According to DFT-HSE06, MnVW4Se12 [P-6] has a theoretical band gap of 0.55 eV.
At the r2SCAN+rVV10 level, C₆LiNa₅O₁₂ [P-1] shows a magnetic moment of 0.00 μB/atom.
According to DFT-r2SCAN, Cu3Nb4O14 [P21/c] (remark: the magnetic order is undecided) has a largest atomic moment of 0.98 μB, a magnetisation of 0.05 T, a size of the spin polarisation at Fermi level of 100 % and a lead of parallel spins over the best other order of -0.7 meV per magnetic atom.
At the r2SCAN+rVV10 level, the AsZr₂(112) surface [I4/mmm] shows a surface energy of 1.61 J/m2.
At the DFT-r2SCAN level, NaY3Sc4Si3Te [P4/nmm] shows a formation energy of -0.78 eV/atom.
At the DFT-r2SCAN level, C₆Ga₃Hf₉InSbZr [P3m1] shows an energy above competing phases of 60 meV/atom, a cohesive energy of 6.66 eV/atom and a states at Fermi level of 0.27 per eV per atom.
At the r2SCAN+rVV10 level, Al₂AsCs₂RbSe₃ [P2₁2₁2₁] shows a bulk modulus of 20 GPa.
At the DFT-r2SCAN level, the (100) surface of NdOs4P12 [Im-3] shows a surface energy of 1.41 J/m2.
According to r2SCAN, for its lowest face, CaLu₄NaO₈Tl [P2/c] has a surface energy of 0.11 J/m² and an ionisation energy of the face of 5.56 eV.
At the r2SCAN+rVV10 level, Mg₃SeTe₂ [Cc] shows a density of 3.67 g/cm³, an energy above competing phases of 18 meV/atom and a cohesive energy of 3.35 eV/atom.
At the DFT-r2SCAN level, GaHfOSe2 [R3m] shows a shear modulus of 19 GPa and a Young's modulus of 46 GPa.
At the DFT-r2SCAN level, C₃In₂N₆ [P-31m] shows a volume of 13.8 Å³/atom.
According to DFT-r2SCAN, the PSi₃TaW(010) surface [Amm2] has a surface energy of 2.08 J/m2.
According to DFT-r2SCAN, C₇Sc₆Ti₃ [P-31m] has a bulk modulus of 142 GPa.
At the DFT-r2SCAN level, Ba2NiGe2 [C2/m] shows a formation energy of -0.48 eV/atom.
According to DFT-r2SCAN, N₆Re₃Ti [P6₃/mcm] has a formation energy of -0.46 eV/atom.